[PET-MAD-S 1.6 (machine-learned potential)] ordered Hg0.25Zn0.75Se0.25Te0.75 (R3m, no. 160): cell volume per atom = 29 Å^3/atom
[SevenNet-l3i5 (machine-learned potential)] Ti2NbIr (P42/mmc, no. 131): ΔHf = -0.5 eV/atom
[LDA] LiTl2AlCl6 (Fm-3m, no. 225): cell volume per atom = 21 Å^3/atom
[PBEsol] Ba3Ti2O7 (Fmm2, no. 42), pressurized to 7.5 GPa: calculated minimum direct band gap = 1.977 eV
[HSE06] ZnTe (P63mc), at 4 GPa: cell parameter a = 4.238 angstrom, unit-cell parameter c = 20.83 angstrom, crystal density = 5.933 g/cm^3, average nearest-neighbor distance = 2.597 angstrom, minimum first-shell distance around Te = 2.596 angstrom, largest Te–ligand distance in the first coordination shell = 2.605 angstrom [expt.: ZnTe (cubic, F-43m) at ambient pressure: density = 5.636 g/cm³ (single crystal, 298 K)]
[HSE06] Mg4Nb2Pd3Au3 (I4/mmm): calculated energy band gap = 0.0 eV
[vdW-DF-C09] NbInO2 (R-3m, no. 166): cell volume per atom = 14 Å^3/atom
[r²SCAN+D3(BJ)] Al2InSe2S2 (Cm, no. 8): electronic density of states near the Fermi level (within about 0.4 eV) = 0.205 states/eV per atom